When P on Si's site next to Y on Hf's site in HfSiO4 (I41/amd) (charge +1, spin 1/2, about Cs symmetry, nucleus: O with 1 Si at 1.59 Å, 1 Hf at 2.12 Å and 1 Y at 2.35 Å, 2.52 Å from the atom with the most spin) is calculated with hybrid DFT (HSE06), the isotropic hyperfine parameter a for ¹⁷O is -1.22 MHz, the ¹⁷O dipolar hyperfine coupling T (A∥ = a_iso + 2T) is -5.16 MHz, the nuclear quadrupole coupling constant of ¹⁷O is -3.06 MHz, the η is 0.01, the local spin population from Voronoi analysis is 0.029 electrons and the integrated p spin density inside the atomic PAW sphere is 0.026 electrons.

We ran PBEsol on HSE06 geometries on the titanium–vacancy complex (Ti_Zr–Va_O) in monoclinic zirconia (P2₁/c, monoclinic) (charge 0, spin 1, on the O site with 3 Zr at a mean 2.09 Å, about C1 symmetry, nucleus: Zr with 6 O at 2.04 to 2.16 Å, 4.14 Å from the atom with the most spin) (remark: hardly checked against measurements for such a metal; the isotropic part is numerically unsure by about 3 MHz; the isotropic part lacks core polarization) and found that its ⁹¹Zr isotropic hyperfine coupling constant is -21.0 MHz.

When the magnesium–beryllium complex (Mg_Ga–Beᵢ) in gallium nitride (charge +1, Cs symmetry, local vibrational mode: the highest of 8) is calculated with HSE06 at r2SCAN's lattice, the harm. freq. is 873 cm^-1.

We ran DFT-PBEsol on the band of the umbrella of CH3 bonded to Si (one mode per cell) at the reacting site after the step SiH3CH3(g) → SiH2CH3* + H* (at the two atoms of one dimer (bare Si and bare Si)) on 2×1 reconstruction of clean Si₀.₂₅Ge₀.₇₅(001) (lateral cell size 2.5 nm²) (remark: the product may have lower forms) and found that its harm. freq. is 1204 cm^-1.